Computed values

| Compound | Space group | Functional | Result |
|---|---|---|---|
| Ca1 O8 P2 Ru1 | C2/m, #12 | r²SCAN | calcium electric field gradient (Vzz) -4.06 ×10²¹ V/m²; ηQ(Ca) 0.77; absolute value of the nuclear quadrupole coupling constant of calcium 4.00 MHz; Ca NQR frequency ν_NQR (highest line) 0.803 MHz; ruthenium electric field gradient (Vzz) -17.1 ×10²¹ V/m²; ηQ(Ru) 0.78 |
| Mg1 Ni1 Pt2 | Cmmm, #65 | r²SCAN | magnesium electric field gradient (Vzz) -0.69 ×10²¹ V/m²; ηQ(Mg) 0.43; absolute value of the nuclear quadrupole coupling constant of magnesium 3.30 MHz; Mg NQR frequency ν_NQR (highest line) 0.958 MHz; nickel electric field gradient (Vzz) -2.39 ×10²¹ V/m²; ηQ(Ni) 0.35 |